Computed values

1. HI* dissociation into H* and I* on Br-covered Mo(110) (6.2 Br atoms nm⁻²), supercell area of 1.12 nm²: harmonic transition-state theory on r2SCAN+rVV10//rev-vdW-DF2 (remark: the same calculation in rev-vdW-DF2 missed its lab check on clean surfaces' barriers; the saddle is mainly another motion than the bond's breaking) log10(k1/s⁻¹), forward step, T = 200 °C 12.0, log10(k1/s⁻¹), forward step, T = 300 °C 12.2, log10(k1/s⁻¹), forward step, T = 400 °C 12.4, log10 of the reverse reaction rate per site in s⁻¹ at unit coverages and 300 °C -8.1
2. *Hf(NH3)Cl3 → *Hf(NH3)Cl2 + *Cl on the Hf/N-terminated HfN(100) facet: harmonic transition-state theory on optB88-vdW//rev-vdW-DF2 (remark: the same calculation in rev-vdW-DF2 missed its lab check on barriers) log10(k1/s⁻¹), forward step, T = 200 °C 8.2, log10(k1/s⁻¹), forward step, T = 300 °C 8.9, log10(k1/s⁻¹), forward step, T = 400 °C 9.4, log10 of the reverse reaction rate per site in s⁻¹ at unit coverages and 300 °C 8.4
3. the reaction SiH3OC(CH3)(CHC(CH3)(O))* → SiH2OC(CH3)(CHC(CH3)(O))* + H* on Ir(100): harmonic transition-state theory on RPBE//rev-vdW-DF2 (remark: a lower, chelated state may have been missed; it probably has a faster way to split; the saddle is mainly another motion than the bond's breaking) log10(k1/s⁻¹), forward step, T = 200 °C 11.0, log10(k1/s⁻¹), forward step, T = 300 °C 11.2, log10(k1/s⁻¹), forward step, T = 400 °C 11.4
4. HCOOH(ads) → CHOH(ads) + O(ads) on Ru(10-15) with 2.2 nm⁻² of preadsorbed trimethylenemethane, 1.35 nm² cell, tmm: trimethylenemethane: harmonic transition-state theory on RPBE//rev-vdW-DF2 (remark: the layer rearranges into a lower form than its reference; an adsorbed state may be short-lived; the layer has a lower arrangement that the search missed; counts from the reactant's rearranged layer; the search may have missed a lower arrangement of the layer) log10(k1/s⁻¹), forward step, T = 200 °C 5.1, log10(k1/s⁻¹), forward step, T = 300 °C 6.4, log10(k1/s⁻¹), forward step, T = 400 °C 7.4
5. dissociation of adsorbed CH2CHCHC into adsorbed CHCHCHC and H on Pt(111): harmonic transition-state theory on optB88-vdW//rev-vdW-DF2 (remark: the same calculation in rev-vdW-DF2 missed its lab check on barriers) log10(k1/s⁻¹), forward step, T = 200 °C 6.4, log10(k1/s⁻¹), forward step, T = 300 °C 7.7, log10(k1/s⁻¹), forward step, T = 400 °C 8.6, log10 of the reverse reaction rate per site in s⁻¹ at unit coverages and 300 °C 8.2
6. the reaction CHCHCCHCH* → CHCHCCHC* + H* on Al/Cu-terminated η2-CuAl(001) (axes b < c < a): harmonic transition-state theory on rev-vdW-DF2 (remark: this method missed its lab check on barriers) log10(k1/s⁻¹), forward step, T = 200 °C -5.5, log10(k1/s⁻¹), forward step, T = 300 °C -2.2, log10(k1/s⁻¹), forward step, T = 400 °C 0.2, log10 of the reverse reaction rate per site in s⁻¹ at unit coverages and 300 °C 5.8
7. the reaction SiI3N(CH3)2* → SiI2N(CH3)2* + I* on Si-terminated Mo5Si3(110): harmonic transition-state theory on RPBE//rev-vdW-DF2 (remark: no saddle was found on the path; the reactant is unbound in this method, so this means little) log10(k1/s⁻¹), forward step, T = 200 °C 12.9, log10(k1/s⁻¹), forward step, T = 300 °C 13.1, log10(k1/s⁻¹), forward step, T = 400 °C 13.1
8. the reaction RhCl(PF3)2* → RhCl(PF3)* + PF3* on Rh(211) precovered with 7.9 CH3 per nm², 1.78 nm² cell: harmonic transition-state theory on r2SCAN+rVV10//rev-vdW-DF2 (remark: the same calculation in rev-vdW-DF2 missed its lab check on clean surfaces' barriers; the layer rearranges into a higher form than its reference, and a lower one may exist; a pose with a barely broken bond is lower; an adsorbed state may be short-lived; the search may have missed a lower arrangement of the layer; only an estimate, as no saddle converged; the slab's lower magnetic state isn't used; may be too fast, as any rise to the separated fragments isn't counted) log10(k1/s⁻¹), forward step, T = 200 °C 11.8, log10(k1/s⁻¹), forward step, T = 300 °C 12.0, log10(k1/s⁻¹), forward step, T = 400 °C 12.1